First-principles data

formula & case & functional & remark & result \\
\hline
low-density amorphous InGaZnO4 (5.24 g/cm³) & O atom (bonded to 3 Ga; 3.46 Å from the defect) at an O vacancy holding two H (charge 0; as two H on metals; the missing O was bonded to 1 In, 1 Ga and 1 Zn; nearest metals Ga at 1.7 Å, Zn at 1.8 Å, In at 2.7 Å, Zn at 2.8 Å and In at 3.5 Å) & r2SCAN meta-GGA & not checked against measurements; a learned potential made the glass; with the core hole its sign may differ & initial-state oxygen 1s core-electron binding energy minus its mean value in the film without defects 0.28 eV; initial-state O 1s core-level binding energy shift relative to the same atom in the defect-free structure -0.01 eV \\
amorphous indium gallium zinc oxide with an atomic ratio of In:Ga:Zn = 3:2:1 & In atom (neighbours O at 2.11, 2.12, 2.17, 2.17 and 2.21 Å; nearest metal Ga at 3.06 Å; 2.15 Å from the defect) at an O vacancy (charge +1; the missing O was bonded to 1 In and 2 Ga; nearest metals In at 2.1 Å, Ga at 2.2 Å, Ga at 2.4 Å, Ga at 3.2 Å and In at 3.8 Å) & HSE06 on r2SCAN geometries & not checked against measurements; a learned potential made the glass; this method's Ga and In couplings were 30 to 70% too small in two measured radicals; the isotropic part lacks core polarization; this form is never the stable one in HSE06 & ¹¹⁵In hyperfine tensor average (A_xx + A_yy + A_zz)/3 93.0 MHz; ¹¹⁵In hyperfine coupling tensor principal component (smallest in magnitude) 87.0 MHz; principal value of A(¹¹⁵In) with the second-largest magnitude 88.0 MHz; ¹¹⁵In hyperfine interaction along the principal axis of strongest coupling 105 MHz \\